compound & case & theory & remark & molecular adsorption energy (negative if bound) [eV] \\
\hline
a-SiO$_{2}$ slab with 4.1 surface OH per nm² & tetrakis(dimethylamido)hafnium adsorbed on a full inhibitor layer of dichlorodimethylsilane (bound by SiMe2Cl2 + H* → SiC2H6Cl* + HCl; 2.8 per nm²), 1.45 nm² of surface per supercell & HSE06-D3(BJ)//r2SCAN+rVV10 & not checked against measurements; one patch of a glass that a learned potential made; the slab has a lower form & -0.75 \\
amorphous TiO2 with 4.1 OH per nm² & tricarbonyl(1,3-cyclohexadiene)ruthenium adsorbed, 1.46 nm² cell & rev-vdW-DF2//r2SCAN+rVV10 & not checked against measurements; one patch of a glass that a learned potential made & -0.81 \\
amorphous Al2O3 with 7.2 OH per nm² & tetrakis(dimethylamido)hafnium adsorbed on a full inhibitor layer of bis(dimethylamino)dimethylsilane (bound by SiMe2(NMe2)2 + H* → SiC4H12N* + C2H7N; 1.8 per nm²), 1.11 nm² cell & rev-vdW-DF2//r2SCAN+rVV10 & not checked against measurements; one patch of a glass that a learned potential made; the slab has a lower form & -0.55 \\
NH$_{2}$/NH-terminated amorphous Si$_{3}$N$_{4}$ (4.3 NH$_{2}$/nm², 4.3 NH/nm²) & RuO4 adsorbed on a full inhibitor layer of pivalic acid (bound by tBuCOOH + NH2* → C5H9O2* + NH3; 3.4 per nm²), less one molecule per cell,, 1.16 nm² of surface per supercell & HSE06-D3(BJ)//r2SCAN+rVV10 & not checked against measurements; one patch of a glass that a learned potential made; the slab has a lower form & -0.68 \\
clean TiN(100) & MoO2Cl2 adsorbed on a full inhibitor layer of HCOOH (bound by HCOOH → CHO2* + ½ H2; 5.6 per nm²), less one molecule per cell,, 1.78 nm² of surface per supercell & rev-vdW-DF2//r2SCAN+rVV10 & not checked against measurements & -1.59 \\
pristine Mo(110) & Mo(CO)6 adsorbed on a full inhibitor layer of 1-octanethiol (bound by OctSH → C8H17S* + ½ H2; 5.9 per nm²), 1.54 nm² of surface per supercell & optB88-vdW//r2SCAN+rVV10 & not checked against measurements & -0.49 \\
pristine Ru(0001) & methoxo(methyl)bis(methylcyclopentadienyl)hafnium adsorbed on a full inhibitor layer of ethanol (bound by EtOH → C2H5O* + ½ H2; 5.7 per nm²), 1.57 nm² of surface per supercell & rev-vdW-DF2//r2SCAN+rVV10 & not checked against measurements & -0.52 \\
pristine W(110) & trichloro(cyclopentadienyl)hafnium adsorbed on a full inhibitor layer of (dimethylamino)trimethylsilane (bound by SiMe3(NMe2) → SiC5H14N* + ½ H2; 2.0 per nm²), less one molecule per cell,, 1.48 nm² of surface per supercell & r2SCAN+rVV10 & not checked against measurements & -3.17 \\
bare Cu(111) & tetrakis(dimethylamido)hafnium adsorbed on a full inhibitor layer of acetylacetone (enol) (bound by Hacac → C5H7O2* + ½ H2; 2.7 per nm²), 1.48 nm² cell & rev-vdW-DF2//r2SCAN+rVV10 & not checked against measurements; includes a rearrangement of the surface; the inhibitors move aside, over an unknown barrier & -1.16 \\
a-HfO$_{2}$ slab with 6.7 surface OH per nm² & HfCl4 adsorbed on a full inhibitor layer of methanesulfonic acid (bound by MeSO3H + OH* → CH3SO3* + H2O; 4.2 per nm²), less one molecule per cell,, 1.19 nm² of surface per supercell & rev-vdW-DF2//r2SCAN+rVV10 & not checked against measurements; includes a rearrangement of the surface; one patch of a glass that a learned potential made; the reference layer relaxed to a lower form & -0.95 \\
a-Ta$_{2}$O$_{5}$ slab with 4.7 surface OH per nm² & bis(tert-butylimido)bis(dimethylamido)molybdenum adsorbed, 1.27 nm² of surface per supercell & ωB97M-V//r2SCAN+rVV10 & not checked against measurements; a lower, reacted state exists; crowded by its periodic images; one patch of a glass that a learned potential made; the slab has a lower form & -2.04 \\